| crystal | space group | system | functional | mean nearest-neighbour distance [Å] | slab thickness d between the centres of the outermost atoms [Å] | shortest interatomic distance [Å] |
|---|---|---|---|---|---|---|
| CuIn4 | Ccce | (110) surface, 10.9 Å thin film | GGA-PBEsol | 2.656 | 9.800 | 2.609 |
| TaNbO5 | Pmn2_1 | (100) surface, 9.5 Å thin film | DFT-LDA | 1.886 | 8.532 | 1.800 |
| SiC (silicon carbide) | P6_3/mmc | (10-10) surface, 9.9 Å thin film | GGA-PBEsol | 1.989 | 8.827 | 1.953 |
| Pb5S4Se | I4/mmm | (100) surface, 8.3 Å film | DFT-LDA | 2.726 | 6.955 | 2.703 |
| YIn2Cu3O6 | C2/m | (010) surface, 5.1 Å thin film | GGA-PBEsol | 1.878 | 3.340 | 1.778 |
| Co2SbAsS2 | P2_1 | (001) surface, 11.5 Å thin film | GGA-PBE | 2.283 | 10.23 | 2.147 |
| PtHg2GaPb2 | R-3m | (11-20) surface, 9.5 Å thin film | GGA-PBE | 2.861 | 7.305 | 2.792 |
| ordered Hf0.5Ti0.5NbC2 | C2/m | (010) surface, 4.7 Å thin film | GGA-PBEsol | 2.146 | 3.162 | 2.090 |